DFT results

When Cl on O's site in SrSiO3 [Pm-3m] is calculated with HSE06, the donor level (+/0) above E_v is 4.70 eV and the donor level (+/0) below E_c is 0.01 eV.

We ran DD-RSH-CAM on Na_i in Na8Ga2O7 [P21/c] and found that its donor level (+/0) above E_v is 6.23 eV and its donor level (+/0) below E_c is 0.07 eV.

We ran PBE0 on the (Si_Hf–Mg_Hf) defect complex in monoclinic HfO2 [P21/c] (remark: some electrons of Mg_Hf–Si_Hf(-3) may be the host's own; some electrons of Mg_Hf–Si_Hf(-4) may be the host's own; Mg_Hf–Si_Hf(-4) may not be converged) and found that its transition level (3-/4-) above E_v is 6.01 eV.

We ran HSE06 on F on O's site in Mg3V2O8 [R-3m] (site 18h at 0.15 0.85 0.58) and found that its donor level (+/0) above E_v is 2.65 eV and its donor level (+/0) below E_c is 2.32 eV.

When N on Se's site in InAsSe3 [C2/m] (site 4i at 0.43 0 0.81) is calculated with r2SCAN+rVV10 with HSE06 band edges (remark: further charges may be stable), the transition level (2+/0) above E_v is 0.14 eV, the transition level (2+/0) below E_c is 0.74 eV, the acceptor level (0/-) above E_v is 0.32 eV and the acceptor level (0/-) below E_c is 0.56 eV.

When Al_Mg in Mg2ZnO3 [Cmc21] is calculated with DD-RSH-CAM, the donor level (+/0) above E_v is 6.18 eV and the donor level (+/0) below E_c is 0.11 eV.

We ran HSE06 on Ag vacancy in AgCuO2 [C2/m] and found that its acceptor level (0/-) above E_v is 0.10 eV and its acceptor level (0/-) below E_c is 0.79 eV.

When Tb_Zr in t-ZrO2 is calculated with r2SCAN with HSE06 band edges (remark: 4f levels left out), the transition level (+/-) above E_v is 1.11 eV and the transition level (+/-) below E_c is 4.60 eV.